Simulation summary

Crystal & System & Method & Remark & Result \\
\hline
a-InGaO (In:Ga = 1:1) & O atom (neighbours Ga at 1.86 Å (which has 4 O), Ga at 1.90 Å (5 O), In at 2.10 Å (6 O)), quenched structure 7, no defects, broadening of 1 eV, energy axis shifted so the ZnO peak matches experiment & LAK with a full core hole on r²SCAN geometries & such values missed their lab check; a learned potential made the glass & O K-edge absorption threshold (taken at a cross-section of 0.25 Mb) 532.50 eV; center of mass of the O K-edge XAS spectrum between 528 and 548 eV 538.97 eV; O K-edge XAS peak position (1st of 2 peaks) 534.3 eV; energy position of oxygen K-edge XANES peak 2 of 2 538.6 eV \\
amorphous InGaZnO_x (In/Ga/Zn molar ratio 3/1/1) & O atom (neighbours Ga at 1.82 Å (which has 4 O), Ga at 1.89 Å (5 O), In at 2.25 Å (6 O)), quenched structure 7, no defects, broadening of 1 eV, energy axis shifted so the ZnO peak matches experiment & LAK with a full core hole on r²SCAN geometries & such values missed their lab check; a learned potential made the glass & O K-edge absorption threshold (taken at a cross-section of 0.25 Mb) 532.16 eV; center of mass of the O K-edge XAS spectrum between 528 and 548 eV 538.59 eV; O K-edge XAS peak position (1st of 3 peaks) 534.3 eV; energy position of oxygen K-edge XANES peak 2 of 3 536.3 eV; photon energy at the 3rd of 3 O K-edge absorption maxima 538.4 eV \\
a-InZnO (In:Zn = 1:3) & O atom (neighbours Zn at 1.93 Å (which has 4 O), In at 2.07 Å (6 O), In at 2.12 Å (6 O)), quenched structure 5, no defects, broadening of 1 eV, energy axis shifted so the ZnO peak matches experiment & LAK with a full core hole on r²SCAN geometries & such values missed their lab check; a learned potential made the glass & O K-edge absorption threshold (taken at a cross-section of 0.25 Mb) 531.43 eV; center of mass of the O K-edge XAS spectrum between 528 and 548 eV 538.16 eV; O K-edge XAS peak position (1st of 5 peaks) 533.6 eV; energy position of oxygen K-edge XANES peak 2 of 5 536.8 eV; photon energy at the 3rd of 5 O K-edge absorption maxima 539.6 eV; O K-edge XAS peak position (4th of 5 peaks) 541.9 eV \\
amorphous In-Ga-Zn oxide (In:Ga:Zn = 2:1:3) & O atom (of a hydroxyl; neighbours Zn at 2.10 Å (which has 4 O), In at 2.24 Å (6 O), In at 2.30 Å (6 O); H at 0.984 Å; 0.98 Å from the defect) at interstitial H (charge +1; as a hydroxyl; nearest metals Zn at 2.4 Å, Zn at 2.4 Å, In at 2.5 Å, In at 2.6 Å and In at 2.7 Å), 1 eV broadening, energy scale calibrated to ZnO's measured peak & r²SCAN with half a core hole & such values missed their lab check; a learned potential made the glass & O K-edge absorption threshold (taken at a cross-section of 0.25 Mb) 533.50 eV; center of mass of the O K-edge XAS spectrum between 528 and 548 eV 539.80 eV; O K-edge XAS peak position (1st of 2 peaks) 535.6 eV; energy position of oxygen K-edge XANES peak 2 of 2 538.3 eV \\
a-InZnO (In:Zn = 5:1) & O atom (neighbours In at 2.17 Å (which has 6 O), In at 2.18 Å (4 O), In at 2.21 Å (6 O), In at 2.25 Å (5 O); 2.41 Å from the defect) at an O vacancy (charge 0; the missing O was bonded to 4 In; nearest metals In at 1.9 Å, In at 1.9 Å, In at 2.3 Å, In at 2.4 Å and In at 3.8 Å), 1 eV broadening, energies calibrated against the measured ZnO peak & LAK with a full core hole on r²SCAN geometries & such values missed their lab check; a learned potential made the glass; it may ionize in a larger cell & O K-edge absorption threshold (taken at a cross-section of 0.25 Mb) 531.35 eV; center of mass of the O K-edge XAS spectrum between 528 and 548 eV 537.95 eV; O K-edge XAS peak position (1st of 2 peaks) 534.3 eV; energy position of oxygen K-edge XANES peak 2 of 2 537.5 eV \\
a-InGaZnO4 obtained at a quenching rate of 3 K ps⁻¹ & O atom (neighbours Zn at 1.98 Å (which has 4 O), In at 2.08 Å (5 O), In at 2.13 Å (5 O), In at 2.54 Å (4 O); 3.09 Å from the defect) at an O vacancy (charge 0; the missing O was bonded to 3 In; nearest metals In at 1.9 Å, In at 2.0 Å, In at 2.1 Å, Zn at 2.9 Å and Ga at 3.4 Å), 1 eV broadening, energies calibrated against the measured ZnO peak & r²SCAN with half a core hole & such values missed their lab check; a learned potential made the glass & O K-edge absorption threshold (taken at a cross-section of 0.25 Mb) 530.87 eV; center of mass of the O K-edge XAS spectrum between 528 and 548 eV 538.19 eV; O K-edge XAS peak position (1st of 4 peaks) 532.3 eV; energy position of oxygen K-edge XANES peak 2 of 4 535.0 eV; photon energy at the 3rd of 4 O K-edge absorption maxima 537.8 eV; O K-edge XAS peak position (4th of 4 peaks) 541.1 eV \\
amorphous In-Ga oxide (In:Ga = 1:2) & O atom (of a hydroxyl; neighbours Ga at 1.90 Å (which has 4 O), Ga at 1.94 Å (4 O); H at 0.979 Å; 0.98 Å from the defect) at interstitial H (charge +1; as a hydroxyl; nearest metals Ga at 2.4 Å, Ga at 2.4 Å, Ga at 3.0 Å, Ga at 3.1 Å and In at 3.4 Å), 1 eV broadening, energy scale calibrated to ZnO's measured peak & r²SCAN with half a core hole & such values missed their lab check; a learned potential made the glass & O K-edge absorption threshold (taken at a cross-section of 0.25 Mb) 534.76 eV; center of mass of the O K-edge XAS spectrum between 528 and 548 eV 540.33 eV; O K-edge XAS peak position (1st of 3 peaks) 538.0 eV; energy position of oxygen K-edge XANES peak 2 of 3 540.6 eV; photon energy at the 3rd of 3 O K-edge absorption maxima 543.7 eV \\
amorphous InGaZnO_x (In/Ga/Zn molar ratio 2/1/1) & O atom (neighbours Ga at 1.82 Å (which has 4 O), In at 2.10 Å (5 O), In at 2.17 Å (6 O)), quenched structure 5, no defects, broadening of 1 eV, energy axis shifted so the ZnO peak matches experiment & r²SCAN with a full core hole & such values missed their lab check; a learned potential made the glass & O K-edge absorption threshold (taken at a cross-section of 0.25 Mb) 532.01 eV; center of mass of the O K-edge XAS spectrum between 528 and 548 eV 538.18 eV; O K-edge XAS peak position (1st of 2 peaks) 534.1 eV; energy position of oxygen K-edge XANES peak 2 of 2 539.4 eV \\
amorphous In-Ga-Zn oxide (In:Ga:Zn = 1:4:1) & O atom (neighbours Ga at 1.95 Å (which has 5 O), Ga at 2.10 Å (5 O), In at 2.14 Å (5 O), In at 2.17 Å (6 O); 2.45 Å from the defect) at an O vacancy (charge 0; the missing O was bonded to 1 In, 2 Ga and 1 Zn; nearest metals Ga at 1.5 Å, Zn at 1.7 Å, Ga at 2.3 Å, In at 2.3 Å and Ga at 3.5 Å), 1 eV broadening, energy scale calibrated to ZnO's measured peak & r²SCAN with half a core hole & such values missed their lab check; a learned potential made the glass & O K-edge absorption threshold (taken at a cross-section of 0.25 Mb) 531.92 eV; center of mass of the O K-edge XAS spectrum between 528 and 548 eV 539.19 eV; O K-edge XAS peak position (1st of 4 peaks) 533.6 eV; energy position of oxygen K-edge XANES peak 2 of 4 538.1 eV; photon energy at the 3rd of 4 O K-edge absorption maxima 541.5 eV; O K-edge XAS peak position (4th of 4 peaks) 545.7 eV \\
amorphous In-Ga-Zn oxide (In:Ga:Zn = 1:2:1) & O atom (neighbours Ga at 1.82 Å (which has 4 O), Ga at 1.84 Å (5 O), Ga at 2.08 Å (5 O)), defect-free, quenched sample 6, 1 eV broadening, energy scale calibrated to ZnO's measured peak & LAK with a full core hole on r²SCAN geometries & such values missed their lab check; a learned potential made the glass & O K-edge absorption threshold (taken at a cross-section of 0.25 Mb) 532.61 eV; center of mass of the O K-edge XAS spectrum between 528 and 548 eV 538.91 eV; O K-edge XAS peak position (1st of 2 peaks) 536.9 eV; energy position of oxygen K-edge XANES peak 2 of 2 545.6 eV \\
a-GaZnO (Ga:Zn = 2:1) & O atom (neighbours Ga at 1.89 Å (which has 4 O), Ga at 1.91 Å (5 O), Ga at 1.98 Å (5 O), Zn at 2.12 Å (4 O); 3.74 Å from the defect) at an O vacancy (charge +2; the missing O was bonded to 2 Ga and 1 Zn; nearest metals Zn at 2.2 Å, Ga at 2.9 Å, Ga at 3.4 Å, Ga at 3.4 Å and Zn at 3.4 Å), 1 eV broadening, energies calibrated against the measured ZnO peak & r²SCAN with a full core hole & such values missed their lab check; a learned potential made the glass; includes a lasting rearrangement of the glass & O K-edge absorption threshold (taken at a cross-section of 0.25 Mb) 532.99 eV; center of mass of the O K-edge XAS spectrum between 528 and 548 eV 539.14 eV; O K-edge XAS peak position (1st of 3 peaks) 535.1 eV; energy position of oxygen K-edge XANES peak 2 of 3 537.3 eV; photon energy at the 3rd of 3 O K-edge absorption maxima 541.8 eV \\
a-InZnO (In:Zn = 2:1) & O atom (neighbours Zn at 1.96 Å (which has 5 O), In at 2.12 Å (6 O), In at 2.17 Å (6 O), In at 2.42 Å (6 O)), quenched structure 8, no defects, broadening of 1 eV, energy axis shifted so the ZnO peak matches experiment & LAK with a full core hole on r²SCAN geometries & such values missed their lab check; a learned potential made the glass & O K-edge absorption threshold (taken at a cross-section of 0.25 Mb) 531.30 eV; center of mass of the O K-edge XAS spectrum between 528 and 548 eV 538.45 eV; O K-edge XAS peak position (1st of 4 peaks) 533.3 eV; energy position of oxygen K-edge XANES peak 2 of 4 535.8 eV; photon energy at the 3rd of 4 O K-edge absorption maxima 539.9 eV; O K-edge XAS peak position (4th of 4 peaks) 544.5 eV \\
Ga2O3 in the amorphous state & O atom (neighbours Ga at 1.84 Å (which has 4 O), Ga at 1.86 Å (5 O), Ga at 2.04 Å (5 O)), quenched structure 5, no defects, broadening of 1 eV, energy axis shifted so the ZnO peak matches experiment & LAK with a full core hole on r²SCAN geometries & such values missed their lab check; a learned potential made the glass & O K-edge absorption threshold (taken at a cross-section of 0.25 Mb) 532.62 eV; center of mass of the O K-edge XAS spectrum between 528 and 548 eV 538.73 eV; O K-edge XAS peak position (1st of 3 peaks) 534.5 eV; energy position of oxygen K-edge XANES peak 2 of 3 537.9 eV; photon energy at the 3rd of 3 O K-edge absorption maxima 540.5 eV \\
amorphous In-Ga oxide (In:Ga = 1:5) & O atom (neighbours Ga at 1.95 Å (which has 5 O), In at 2.08 Å (5 O), In at 2.09 Å (6 O), Ga at 2.27 Å (5 O)), defect-free, quenched sample 1, 1 eV broadening, energy scale calibrated to ZnO's measured peak & LAK with a full core hole on r²SCAN geometries & such values missed their lab check; a learned potential made the glass & O K-edge absorption threshold (taken at a cross-section of 0.25 Mb) 531.98 eV; center of mass of the O K-edge XAS spectrum between 528 and 548 eV 538.74 eV; O K-edge XAS peak position (1st of 3 peaks) 534.0 eV; energy position of oxygen K-edge XANES peak 2 of 3 538.6 eV; photon energy at the 3rd of 3 O K-edge absorption maxima 542.4 eV \\
a-InZnO (In:Zn = 1:1) & O atom (neighbours Zn at 1.96 Å (which has 4 O), In at 2.09 Å (4 O), In at 2.14 Å (6 O), Zn at 2.22 Å (5 O)), quenched structure 5, no defects, broadening of 1 eV, energy axis shifted so the ZnO peak matches experiment & r²SCAN with half a core hole & such values missed their lab check; a learned potential made the glass & O K-edge absorption threshold (taken at a cross-section of 0.25 Mb) 531.13 eV; center of mass of the O K-edge XAS spectrum between 528 and 548 eV 538.54 eV; O K-edge XAS peak position (1st of 5 peaks) 535.0 eV; energy position of oxygen K-edge XANES peak 2 of 5 536.7 eV; photon energy at the 3rd of 5 O K-edge absorption maxima 538.2 eV; O K-edge XAS peak position (4th of 5 peaks) 540.3 eV \\
amorphous In-Ga-Zn oxide (In:Ga:Zn = 2:3:1) & O atom (neighbours Ga at 1.88 Å (which has 5 O), Ga at 1.97 Å (5 O), In at 2.14 Å (6 O), In at 2.26 Å (6 O)), defect-free, quenched sample 3, 1 eV broadening, energy scale calibrated to ZnO's measured peak & LAK with a full core hole on r²SCAN geometries & such values missed their lab check; a learned potential made the glass & O K-edge absorption threshold (taken at a cross-section of 0.25 Mb) 532.53 eV; center of mass of the O K-edge XAS spectrum between 528 and 548 eV 539.21 eV; O K-edge XAS peak position (1st of 3 peaks) 534.1 eV; energy position of oxygen K-edge XANES peak 2 of 3 537.5 eV; photon energy at the 3rd of 3 O K-edge absorption maxima 542.0 eV \\
amorphous InGaZnO_x (In/Ga/Zn molar ratio 1/1/2) & O atom (neighbours Ga at 1.81 Å (which has 4 O), Zn at 1.96 Å (4 O), In at 2.02 Å (5 O)), quenched structure 8, no defects, broadening of 1 eV, energy axis shifted so the ZnO peak matches experiment & LAK with a full core hole on r²SCAN geometries & such values missed their lab check; a learned potential made the glass & O K-edge absorption threshold (taken at a cross-section of 0.25 Mb) 531.84 eV; center of mass of the O K-edge XAS spectrum between 528 and 548 eV 538.51 eV; X-ray energy at which the O K-edge absorption has its only peak 535.9 eV \\
amorphous InGaZnO_x (In/Ga/Zn molar ratio 10/1/1) & O atom (neighbours In at 2.11 Å (which has 4 O), In at 2.16 Å (5 O), In at 2.30 Å (5 O), In at 2.42 Å (6 O)), quenched structure 6, no defects, broadening of 1 eV, energy axis shifted so the ZnO peak matches experiment & r²SCAN with a full core hole & such values missed their lab check; a learned potential made the glass & O K-edge absorption threshold (taken at a cross-section of 0.25 Mb) 530.94 eV; center of mass of the O K-edge XAS spectrum between 528 and 548 eV 538.03 eV; O K-edge XAS peak position (1st of 2 peaks) 532.8 eV; energy position of oxygen K-edge XANES peak 2 of 2 538.1 eV \\
amorphous Ga-Zn oxide (Ga:Zn = 1:1) & O atom (neighbours Ga at 1.85 Å (which has 4 O), Ga at 1.92 Å (4 O), Ga at 2.01 Å (5 O), Zn at 2.22 Å (4 O); 2.58 Å from the defect) at an O vacancy (charge +2; the missing O was bonded to 1 Ga and 3 Zn; nearest metals Ga at 2.1 Å, Zn at 2.2 Å, Zn at 2.2 Å, Zn at 2.2 Å and Ga at 3.0 Å), 1 eV broadening, energy scale calibrated to ZnO's measured peak & r²SCAN with half a core hole & such values missed their lab check; a learned potential made the glass; includes a lasting rearrangement of the glass & O K-edge absorption threshold (taken at a cross-section of 0.25 Mb) 533.25 eV; center of mass of the O K-edge XAS spectrum between 528 and 548 eV 539.37 eV; O K-edge XAS peak position (1st of 2 peaks) 535.4 eV; energy position of oxygen K-edge XANES peak 2 of 2 538.8 eV \\
amorphous InGaZnO_x (In/Ga/Zn molar ratio 3/2/1) & O atom (neighbours Ga at 1.81 Å (which has 4 O), Zn at 2.06 Å (5 O), In at 2.23 Å (6 O), In at 2.31 Å (6 O); 2.72 Å from the defect) at an O vacancy (charge +2; the missing O was bonded to 1 In, 2 Ga and 1 Zn; nearest metals Zn at 2.4 Å, Ga at 2.5 Å, In at 2.8 Å, Ga at 2.9 Å and Ga at 3.5 Å), 1 eV broadening, energies calibrated against the measured ZnO peak & LAK with a full core hole on r²SCAN geometries & such values missed their lab check; a learned potential made the glass & O K-edge absorption threshold (taken at a cross-section of 0.25 Mb) 532.13 eV; center of mass of the O K-edge XAS spectrum between 528 and 548 eV 538.36 eV; O K-edge XAS peak position (1st of 3 peaks) 533.9 eV; energy position of oxygen K-edge XANES peak 2 of 3 537.3 eV; photon energy at the 3rd of 3 O K-edge absorption maxima 542.3 eV \\
amorphous InGaZnO_x (In/Ga/Zn molar ratio 1/3/2) & O atom (neighbours Ga at 1.82 Å (which has 4 O), Zn at 1.94 Å (5 O), Ga at 1.97 Å (5 O)), quenched structure 5, no defects, broadening of 1 eV, energy axis shifted so the ZnO peak matches experiment & r²SCAN with a full core hole & such values missed their lab check; a learned potential made the glass & O K-edge absorption threshold (taken at a cross-section of 0.25 Mb) 532.41 eV; center of mass of the O K-edge XAS spectrum between 528 and 548 eV 538.80 eV; O K-edge XAS peak position (1st of 3 peaks) 535.0 eV; energy position of oxygen K-edge XANES peak 2 of 3 539.5 eV; photon energy at the 3rd of 3 O K-edge absorption maxima 544.8 eV \\
amorphous InGaZnO_x (In/Ga/Zn molar ratio 1/3/6) & O atom (neighbours Zn at 1.90 Å (which has 4 O), Zn at 1.97 Å (4 O), In at 2.11 Å (6 O)), quenched structure 8, no defects, broadening of 1 eV, energy axis shifted so the ZnO peak matches experiment & r²SCAN with half a core hole & such values missed their lab check; a learned potential made the glass & O K-edge absorption threshold (taken at a cross-section of 0.25 Mb) 531.49 eV; center of mass of the O K-edge XAS spectrum between 528 and 548 eV 538.40 eV; O K-edge XAS peak position (1st of 2 peaks) 533.6 eV; energy position of oxygen K-edge XANES peak 2 of 2 536.4 eV \\
amorphous In-Ga-Zn oxide (In:Ga:Zn = 4:2:3) & hydroxyl's O at interstitial H (charge +1) & r²SCAN with half a core hole & such values missed their lab check; a learned potential made the glass; some sites aren't minima in HSE06; some sites include a lasting rearrangement of the glass & site-averaged O K-edge XANES onset energy (24 sites, 0.25 Mb cross-section criterion, 1 eV broadening, energy scale aligned with the measured ZnO peak) 533.38 eV; photon energy at which the O K-edge absorption cross-section rises to 0.25 Mb (lowest of 24 sites, 1 eV broadening, calibrated on the experimental ZnO peak) 532.40 eV; photon energy at which the O K-edge absorption cross-section rises to 0.25 Mb (highest of 24 sites, 1 eV broadening, calibrated on the experimental ZnO peak) 534.17 eV; standard deviation (1σ) of the O K-edge absorption onset over 24 sites 0.40 eV; O K-edge absorption onset averaged over the 6 sites bonded to 2 In and 1 Zn (0.25 Mb threshold, 1 eV broadening, calibrated to the measured ZnO peak) 533.20 eV; site-averaged O K-edge XANES onset energy (4 sites with 3 In nearest neighbors, 0.25 Mb cross-section criterion, 1 eV broadening, energy scale aligned with the measured ZnO peak) 533.27 eV \\
amorphous InGaZnO_x (In/Ga/Zn molar ratio 2/1/2) & O atom (neighbours Zn at 1.96 Å (which has 5 O), Zn at 1.99 Å (5 O), In at 2.11 Å (6 O), In at 2.25 Å (6 O)), quenched structure 7, no defects, broadening of 1 eV, energy axis shifted so the ZnO peak matches experiment & r²SCAN with a full core hole & such values missed their lab check; a learned potential made the glass & O K-edge absorption threshold (taken at a cross-section of 0.25 Mb) 531.91 eV; center of mass of the O K-edge XAS spectrum between 528 and 548 eV 538.81 eV; O K-edge XAS peak position (1st of 4 peaks) 533.5 eV; energy position of oxygen K-edge XANES peak 2 of 4 536.7 eV; photon energy at the 3rd of 4 O K-edge absorption maxima 538.9 eV; O K-edge XAS peak position (4th of 4 peaks) 546.0 eV \\